| compound | functional | remark | result |
|---|---|---|---|
| NaI(110)/tetragonal GeO$_2$(110), fit 2 | r²SCAN+rVV10 | - | work of separation per unit area 0.848 J/m2; shortest distance across the interface 2.18 Å; potential step due to the interface dipole -1.26 eV |
| LaNbO$_4$(110)/hexagonal CdS(11$\bar{2}$0) | r²SCAN+rVV10 | - | work of separation per unit area 0.669 J/m2; shortest distance across the interface 2.19 Å; potential step due to the interface dipole -1.14 eV |
| Y$_2$C$_3$(100)/cubic ZnS(100) | r²SCAN+rVV10 | this method failed a lab check: work of separation | work of separation per unit area 1.80 J/m2 |
| NaF(100)/Ba$_2$SnO$_4$(001) | r²SCAN+rVV10 | - | work of separation per unit area 0.415 J/m2; shortest distance across the interface 2.37 Å; potential step due to the interface dipole 0.0749 eV |
| P-3m1 La2O3(0001) on Fm-3m BaO(100) | r²SCAN+rVV10 | - | work of separation per unit area 0.541 J/m2; shortest distance across the interface 2.24 Å; potential step due to the interface dipole 1.12 eV |
| Mg(0001)/Ca(111) | r²SCAN+rVV10 | - | work of separation per unit area 1.21 J/m2; shortest distance across the interface 3.17 Å; contact potential difference (CPD) 0.731 eV |
| Fm-3m NaBr(100) on P4/nmm LaOBr(001), fit 2 | r²SCAN+rVV10 | - | work of separation per unit area 0.161 J/m2; shortest distance across the interface 3.46 Å; potential step due to the interface dipole 0.0750 eV |
| Pt(111)/Pd$_4$Se(110) | r²SCAN+rVV10 | - | work of separation per unit area 3.61 J/m2; shortest distance across the interface 2.65 Å; contact potential difference (CPD) 1.10 eV |
| Pnma GeSe(100) on I4/mmm La2O2Te(101) | r²SCAN+rVV10 | - | work of separation per unit area 0.485 J/m2; shortest distance across the interface 2.99 Å; potential step due to the interface dipole 1.12 eV |
| I4/mmm Ba2ZrO4(001) on Fm-3m SrS(100) | r²SCAN+rVV10 | - | work of separation per unit area 1.24 J/m2; shortest distance across the interface 2.61 Å; potential step due to the interface dipole -1.63 eV |
| R-3m Ti5Al2C3(0001) on Fm-3m SrO(100) | r²SCAN+rVV10 | this method failed a lab check: work of separation | work of separation per unit area 0.823 J/m2 |
| I41md TaAs(103) on P21/c La2SiO5(100) | r²SCAN+rVV10 | this method failed a lab check: work of separation | work of separation per unit area 1.04 J/m2 |
| MgI$_2$(0001)/PbSb$_2$O$_6$(11$\bar{2}$0), fit 3 | r²SCAN+rVV10 | - | work of separation per unit area 0.223 J/m2; shortest distance across the interface 3.15 Å; potential step due to the interface dipole -0.238 eV |
| Fm-3m Al(110) on Pnma BaSi2O5(100) | r²SCAN+rVV10 | this method failed a lab check: work of separation | work of separation per unit area 0.464 J/m2 |
| SmSF(001)/ScAlN$_2$(010) [wurtzite (10-10)] | r²SCAN+rVV10 | - | work of separation per unit area 1.06 J/m2; shortest distance across the interface 2.32 Å; potential step due to the interface dipole 2.23 eV |
| PtSn(10$\bar{1}$0)/AlN(11$\bar{2}$0) | r²SCAN+rVV10 | this method failed a lab check: work of separation | work of separation per unit area 1.30 J/m2 |
| AlN(10$\bar{1}$0)/cubic BN(111)B, fit 3 | r²SCAN+rVV10 | - | work of separation per unit area 3.37 J/m2; shortest distance across the interface 1.42 Å; potential step due to the interface dipole -1.49 eV |
| Ni$_2$Si(001)/Na$_2$Te(111), fit 3 | r²SCAN+rVV10 | this method failed a lab check: work of separation | work of separation per unit area 0.645 J/m2 |
| P42/mnm TiO2(100) on P2/c MgWO4(010) | r²SCAN+rVV10 | - | work of separation per unit area 0.404 J/m2; shortest distance across the interface 1.99 Å; potential step due to the interface dipole 0.699 eV |
| SrSb$_2$O$_6$(11$\bar{2}$0)/hexagonal MoS$_2$(0001) | r²SCAN+rVV10 | - | work of separation per unit area 0.337 J/m2; shortest distance across the interface 2.86 Å; potential step due to the interface dipole 0.283 eV |
| RuAl(100)/TiN(100) | r²SCAN+rVV10 | - | work of separation per unit area 5.40 J/m2; shortest distance across the interface 2.05 Å; contact potential difference (CPD) 1.46 eV |
| SrMg$_2$Sb$_2$(10$\bar{1}$1)/ScAlN$_2$(100) [wurtzite (11-20)] | r²SCAN+rVV10 | - | work of separation per unit area 1.05 J/m2; shortest distance across the interface 2.04 Å; potential step due to the interface dipole 0.789 eV |
| P-3m1 TiTe2(0001) on P-3m1 MgI2(0001) | r²SCAN+rVV10 | this method failed a lab check: work of separation | work of separation per unit area 0.210 J/m2 |
| Na$_2$S(111)/CdTe(111)A, fit 3 | r²SCAN+rVV10 | - | work of separation per unit area 0.695 J/m2; shortest distance across the interface 2.65 Å; potential step due to the interface dipole -1.84 eV |